{"compound": "Sn₂Cu₂AuAg₃", "space_group": "Pm", "system": "(010) in-plane biaxial strain of +1.5%", "method": "PW91", "theoretical band-gap energy [eV]": 0.0}
{"compound": "Mg2Cd4S3Se3", "space_group": "P3m1", "system": "at 8 GPa", "method": "HSE06@PBE", "theoretical band-gap energy [eV]": 2.1}
{"compound": "MnMg₃O₄", "space_group": "C2/m", "system": "under uniaxial strain of +1.5% in the [001] direction", "method": "hybrid DFT (HSE06)", "theoretical band-gap energy [eV]": 3.9}
{"compound": "Li3Mg3Ag2", "space_group": "Amm2", "system": "-1% biaxial strain in the (001) plane", "method": "PBE+D4", "theoretical band-gap energy [eV]": 0.0}